Q: What does BLYP give for rhombohedral ZnNiLa$_{2}$S$_{6}$ [R-3, rhombohedral] (external pressure of 2 GPa)?
A: The average volume per atom is 21.2 Å^3/atom.

Task: estimate the GGA-PBEsol result for cubic TiHfSrBaO$_{6}$ [F-43m, cubic] (external pressure of 10 GPa).
Answer: average volume per atom 12.5 Å^3/atom

Q: What does PET-OMat-S (machine-learned potential) give for KEuPd5Ag5 [Cmm2]?
A: The average volume per atom is 20.5 Å^3/atom.

Q: What does PBE+U give for trigonal MnBa$_{3}$Ge$_{5}$O$_{14}$ [P321, trigonal]?
A: The average volume per atom is 15.2 Å^3/atom.

Task: estimate the rev-vdW-DF2 result for monoclinic SiTeI$_{2}$ [C2/m, monoclinic] (remark: doubtful).
Answer: average volume per atom 33.7 Å^3/atom

Q: What does PBE+D3(BJ) give for rhombohedral NbSSe [R3m, rhombohedral]?
A: The average volume per atom is 19.8 Å^3/atom.

Q: What does PET-OMat-S (machine-learned potential) give for rhombohedral ordered FeGe$_{0.25}$Si$_{0.75}$ [R3, rhombohedral]?
A: The average volume per atom is 11.4 Å^3/atom.

Q: What does GGA-PBE give for MoO2-type technetium dioxide?
A: The average volume per atom is 10.9 Å^3/atom.